Calculated properties

Ta₃V₃C₂N (space group P3) by SevenNet-l3i5 (machine-learned potential) => Hill-averaged shear modulus G_H 83.16 GPa, polycrystalline Young's modulus (Hill) 225.1 GPa, elastic stiffness coefficient c11 369.9 GPa, elastic stiffness coefficient c12 214.9 GPa, elastic stiffness coefficient c13 199.1 GPa, elastic stiffness coefficient c33 342.6 GPa
CaGaScN₂ (space group R3m) by PET-MAD-S 1.6 (machine-learned potential) => Hill-averaged shear modulus G_H 80.42 GPa, polycrystalline Young's modulus (Hill) 193.9 GPa, elastic stiffness coefficient c11 239.1 GPa, elastic stiffness coefficient c12 61.10 GPa, elastic stiffness coefficient c13 41.60 GPa, elastic stiffness coefficient c33 224.0 GPa